r2SCAN gives P substituting for O in RaB2SnO6 [R-3] (1 in 18) (remark: doubtful: the cell isn't fully relaxed) an energy of substitution of 6.31 eV.

rMS-RPBEl gives a neutral missing N atom (v_N) (site 2 of 7) in YSc5InN7 [Cm, No. 8] (relative to the pure elements, supercell of 28 atoms) (remark: doubtful: it includes the strain energy of another functional's geometry) a formation enthalpy of 2.56 eV.

r2SCAN+SOC gives a sheet of TaWS3Se an electron work function of 5.67 eV.

r2SCAN+D3(BJ)-ATM predicts that a neutral missing vanadium atom (Va_V) (site 3 of 6) in V16SiC4 [C2/m, No. 12] (42-atom supercell) has a DOS near E_F (about ±0.4 eV) of 0.735 states/eV per atom.

r2SCAN predicts that the (110) face of D03 V3Al (6.4 Å slab) has a DOS near E_F (about ±0.2 eV) of 1.030 states/eV per atom.

HSE06 predicts that the (110) face of Ta2Pd [Fmmm, No. 69] (13.8 Å slab) (remark: doubtful: it includes the strain energy of another functional's geometry) has a surface formation energy of 2.58 J/m².

r2SCAN predicts that a neutral missing Mg atom (v_Mg) in Mg2Au4CuSn [R-3m, No. 166] (relative to the pure elements, supercell of 32 atoms) has a formation enthalpy of 0.89 eV.

r2SCAN+rVV10 predicts that a neutral missing Cu atom (v_Cu) in Ti5CuAl4 [P4/mmm, No. 123] (relative to the pure elements, supercell of 40 atoms) has a formation enthalpy of 1.83 eV.

PBEsol predicts that the (101) face of Zr2Co2Cu [P4/mbm, No. 127] (12.2 Å slab) has a DOS near E_F (about ±0.2 eV) of 0.917 states/eV per atom.

r2SCAN+rVV10 gives a neutral missing Pd atom (v_Pd) in Mn3Pd4Zn [I4/mmm, No. 139] (relative to the pure elements, supercell of 32 atoms) (remark: doubtful: it includes the strain energy of another functional's geometry) a formation enthalpy of 2.07 eV.

PET-MAD-S 1.6 (machine-learned potential) predicts that Al5GaNP3As2 [Pm, No. 6] has a volume per atom of 19.3 Å³ per atom.

rSCAN gives the (100) face of ordered Ga0.2Al0.8N [I-4, No. 82] (3.5 Å slab) a valence band maximum below the vacuum level of 5.75 eV.